DFT results

anduoite (ruthenium diarsenide), (110) surface plane, terminated by As over As and 2 Ru by r2SCAN → direction-averaged surface stress (tensile positive) 2.2 N/m
Eu₃Cu₂Zn₂P₄ (101̄1) surface in No. 164, terminated by Eu (out of EuP) over Cu, P (out of EuP) and P by r2SCAN → direction-averaged surface stress (tensile positive) -0.1 N/m
CsNdTe₂ (101̄4) surface in No. 166, terminated by Te over CsNd by r²SCAN+rVV10 (remark: 4f levels left out) → direction-averaged surface stress (tensile positive) 0.3 N/m
AgPdAuF₆ (110) surface in No. 102, terminated by F over 2 F by r2SCAN → direction-averaged surface stress (tensile positive) 1.0 N/m
Y2PdSi3 in Fmmm, (100) surface, ending in half a plane of Y over PdSi3 by r2SCAN → direction-averaged surface stress (tensile positive) -0.3 N/m
Ni₃Cu (201̄) surface in No. 12, terminated by half a plane of Cu over Ni by r2SCAN → direction-averaged surface stress (tensile positive) 2.2 N/m
tetradymite-type Sb₂Te₂Se (011̄11) surface, terminated by Te over Sb by r²SCAN+rVV10 → direction-averaged surface stress (tensile positive) 0.0 N/m
Ca2PdAl3 in P63/mmc, (10-11) surface, ending in half a plane of Pd over Al by r2SCAN → direction-averaged surface stress (tensile positive) 1.1 N/m
wurtzite zinc telluride (101̄0) surface, terminated by ZnTe over ZnTe by r²SCAN+rVV10 → direction-averaged surface stress (tensile positive) 0.2 N/m
Ti₂CrPt (001) surface in No. 123, terminated by half a plane of Pt over Ti by r2SCAN → direction-averaged surface stress (tensile positive) 2.7 N/m
CsSb₂F₇ (010) surface in No. 15, terminated by 2 F over F by r2SCAN → direction-averaged surface stress (tensile positive) 0.1 N/m
cubic NpPd₃ (110) surface, terminated by half a plane of Pd over NpPd by r2SCAN → direction-averaged surface stress (tensile positive) 1.9 N/m
WZ indium phosphide (101̄0) surface, terminated by InP over InP by r²SCAN+rVV10 → direction-averaged surface stress (tensile positive) 0.4 N/m
LaYPd₂As₂ (0001) surface in No. 164, terminated by half a plane of La over As by r2SCAN → direction-averaged surface stress (tensile positive) 0.4 N/m
NiAs-type MoN in P63/mmc, (10-11) surface, ending in half a plane of Mo over N by r2SCAN → direction-averaged surface stress (tensile positive) 2.3 N/m
Co₂CrGa (110) surface in No. 225, terminated by Co₂CrGa over Co₂CrGa by r2SCAN → direction-averaged surface stress (tensile positive) 0.7 N/m
AgZn2GaS4 in I-42m, (001) surface, ending in half a plane of Zn over 2 S by r2SCAN → direction-averaged surface stress (tensile positive) -0.3 N/m
tetragonal dimolybdenum nitride (101) surface, terminated by MoN over Mo by r2SCAN → direction-averaged surface stress (tensile positive) 5.2 N/m
TmCuSn (213̄0) surface in No. 194, terminated by Cu (out of CuSn) over Sn (out of CuSn) and 2 Tm by r2SCAN → direction-averaged surface stress (tensile positive) 0.5 N/m
triclinic silver dimolybdate (001) surface, terminated by Ag over O by r2SCAN → direction-averaged surface stress (tensile positive) 1.2 N/m
La₂Al₂Ge (001) surface in No. 63, terminated by La₂Al₂Ge over La₂Al₂Ge by r2SCAN → direction-averaged surface stress (tensile positive) 1.2 N/m
ZrGeSb (100) surface in No. 129, terminated by half a plane of ZrGeSb over ZrGeSb by r2SCAN → direction-averaged surface stress (tensile positive) 1.2 N/m
BaAgP (101̄2) surface in No. 194, terminated by AgP over 2 Ba by r²SCAN+rVV10 → direction-averaged surface stress (tensile positive) 0.2 N/m
Ba₂Cd₂Sb₃ (001) surface in No. 12, terminated by Ba over Sb by r²SCAN+rVV10 → direction-averaged surface stress (tensile positive) 0.2 N/m